| Formula | Symmetry | System | Functional | ρ(300 K) [μΩ-cm] |
|---|---|---|---|---|
| YRhPt | Imma | keeping the LaRhPt lattice | DFT (r2SCAN) | 51.5 |
| Sr<sub>3</sub>PdAl<sub>3</sub>Ge<sub>2</sub> | P-62m | - | DFT (r2SCAN) | 72.0 |
| Sr<sub>2</sub>CaInN | P4/mmm | - | DFT (PBEsol) | 101.4 |
| V3AgCu | I4mm | - | DFT (PBEsol) | 39.2 |
| TiAgGa | P4/nmm | - | DFT (r2SCAN) | 62.8 |
| Hf<sub>2</sub>Ir<sub>6</sub>C | Fm-3m | - | DFT (r2SCAN) | 21.0 |
| BaSrPtSi | R3m | on the lattice of BaSrPtGe | DFT (r2SCAN) | 67.2 |
| PtIrNi<sub>2</sub>Si<sub>2</sub> | P3m1 | - | DFT (r2SCAN) | 11.5 |